Computed values

Within r²SCAN+rVV10, the La4 Pb1(310) surface (I4/m) is found to have an electron work function of 3.0 eV.